Mo2AlC MAX phase [P63/mmc] was studied in r²SCAN, where its 400–700 nm absorption cross section per volume of a sphere in water in the small-particle limit equals 14 μm²/μm³ and its 700–1350 nm absorption cross section per volume of a sphere in water in the small-particle limit equals 4.3 μm²/μm³.
BaNi9As5 [P63/mmc] was studied in r²SCAN, where its g(EF) equals 0.62 per eV per atom.
Ba4IrAuI2 [P2/m] was studied in r2SCAN+rVV10, where its calculated energy gap including spin-orbit interaction equals 0.00 eV.
Y2Au4Zn3Al [P-4m2] was studied in r²SCAN, where its average QTAIM atomic volume of Y equals 16.6 Å^3, its average QTAIM atomic volume of Au equals 26.9 Å^3, its average QTAIM atomic volume of Zn equals 14.6 Å^3 and its average QTAIM atomic volume of Al equals 9.0 Å^3.
Within r²SCAN, YMo2Fe2 [I4/mmm] is found to have an electric field gradient (EFG) Vzz at iron nuclei of -2.71 ×10²¹ V/m² and a ηQ(Fe) of 0.00.
AuZr2O2 [I4/mmm] was studied in r²SCAN, where its ε1 at 633 nm equals -3.2 and its imaginary part of the dielectric function at 633 nm equals 5.7.
Within r²SCAN, Cr4Al3 [I4/mmm] is found to have an average net Bader charge per Cr atom of -0.26 e and an average net Bader charge per Al atom of 0.35 e.
Within r²SCAN, CsMo3S3 [P63/m] is found to have a 5p-projected electron count per Cs site in the occupied bands of 6.0, a cesium 5p band centre (filled states only, Fermi level at zero) of -9.78 eV, a 4d-projected electron count per Mo site in the occupied bands of 5.1, a molybdenum 4d band centre (filled states only, Fermi level at zero) of -3.39 eV, a 3p-projected electron count per S site in the occupied bands of 4.7 and a sulfur 3p band centre (filled states only, Fermi level at zero) of -4.45 eV.
Within r²SCAN, LaPdZn4 [Pmma] is found to have a formation energy of -0.41 eV per atom.
NaPtAtO6 [P312] was studied in r2SCAN + SOC, where its bandgap (r2SCAN, SOC included) equals 0.86 eV.
Within r²SCAN, Rb2LiRh3F12 [R-3m] is found to have a basal-plane hole effective mass of 8.4 m_e and an effective mass of holes in the c direction of 29 m_e.
MgRhCuZn [Pmmm] was studied in r²SCAN, where its C11 equals 162 GPa, its C12 equals 124 GPa, its C13 equals 108 GPa, its C22 equals 196 GPa, its C23 equals 90.5 GPa and its C33 equals 188 GPa.
Within r²SCAN, Hf3Pd2Zn [P4mm] is found to have a C11 of 200 GPa, a C12 of 104 GPa, a C13 of 128 GPa, a C33 of 174 GPa, a C44 of 65.2 GPa and a C66 of 73.6 GPa.
Within r2SCAN+rVV10, Ba5P8 [C2/m] is found to have a C46 of 7.9 GPa.
Within r2SCAN+U, Li4NiPd3O8 [C2/m] is found to have an average volume per atom of 9.7 Å³ per atom.
Within r2SCAN+rVV10 shifted to the HSE06 gap, HgAlTeBr [P3m1] is found to have a refractive index perpendicular to the c axis at 589 nm of 2.59 and an index of refraction for c-polarized light (589 nm) of 2.50.
BaZn11Al [C2/m] was studied in r²SCAN, where its 400–700 nm absorption cross section per volume of a sphere in water in the small-particle limit equals 7.3 μm²/μm³ and its 700–1350 nm absorption cross section per volume of a sphere in water in the small-particle limit equals 2.4 μm²/μm³.
Within r²SCAN, Mg3CoNi2 [Fd-3m] is found to have a μ_0M_s of 0.32 T and a spin polarization at EF of -32 %.
bismuth scandium oxide [R3c] was studied in r²SCAN, where its splitting of the top two valence bands equals 0.00 eV.
Y6PSe5 [C2/m] was studied in r²SCAN, where its dNN(Y–P) equals 2.71 Å and its dNN(Y–Se) equals 2.88 Å.
La2Pt4In3Si [P-4m2] was studied in r²SCAN, where its spectral width of the hyperbolic regime equals 0.00 eV and its interband ε2 averaged over 800–2500 nm equals 38.
Within r²SCAN, Y2Au3Zn2 [Cmcm] is found to have a formation energy of -0.70 eV per atom.
Zr4InN [P2/m] was studied in r²SCAN, where its average volume per atom equals 19.6 Å³ per atom.
Within r²SCAN, LaFe9Si4 [I4/mcm] is found to have a μ_0M_s of 1.33 T and a spin polarization at EF of -5 %.
Within r²SCAN, Y2Pt4ZnAl3 [P-4m2] is found to have a reflectance at 450 nm of 40 %, a reflectance at 550 nm of 59 %, a reflectance at 633 nm of 63 % and a reflectance at 650 nm of 63 %.
Within r²SCAN, Hf2RuAl3 [P63/mmc] is found to have a rigidity modulus of 101 GPa, a Young's modulus E of 249 GPa, a Poisson coefficient of 0.23, a crystal density of 8.94 g/cm3, a bulk modulus B of 155 GPa and an elastic anisotropy index Aᵁ of 0.12.
Ca2ZrSe4 [Pbam] was studied in r2SCAN+rVV10, where its C44 equals 33.2 GPa, its C55 equals 31.2 GPa and its C66 equals 29.2 GPa.
Within r2SCAN+U, Li2Fe(SO4)2 [P21/c] is found to have an electron density-of-states effective mass of 32 m_e, a Nc at 300 K of 4.6e+21 per cm³, an energy offset of the next same-spin conduction band of 0.18 eV, a valence band DOS mass of 26 m_e, a NV (300 K) of 3.4e+21 per cm³ and an E(VB) − E(VB−1) in the spin channel of the valence-band maximum of 1.35 eV.
Within r2SCAN+rVV10, Ra3Sb2S8 [P-3m1] is found to have an average electron effective mass of 0.47 m_e.
La4SnAsTe2 [P2/m] was studied in r2SCAN+rVV10, where its ε″ (interband, 0.5 eV) equals 1.5, its ε″ (interband, 0.75 eV) equals 1.7, its ε″ (interband, 1 eV) equals 3.9, its ε″ (interband, 1.25 eV) equals 7.6, its ε″ (interband, 1.5 eV) equals 8.1 and its ε″ (interband, 2 eV) equals 6.5.
C9H23N3Si [P-1] was studied in r2SCAN+rVV10, where its dNN(H–C) equals 1.09 Å, its dNN(N–C) equals 1.45 Å and its dNN(Si–C) equals 1.87 Å.
C13H19ClO4 [P21] was studied in r2SCAN+rVV10, where its average electron effective mass equals 4.50 m_e.